First-principles data

Within ωB97M-V/SMD//B3LYP-D4 with no outer waters and a literature proton hydration energy, the aqueous equilibrium [Ru(C3H4N2)(H2O)5]³⁺ ⇌ [Ru(C3H4N2)(OH)(H2O)4]²⁺ + H⁺ (ligand, in any protonation state: pyrazole) (remark: this method missed its lab check; the method's mean absolute error on like measurements is 4.1 log units) is found to have a pKa at 25 °C of -6.0 and a standard Gibbs energy of reaction at 25 °C of -34.5 kJ/mol.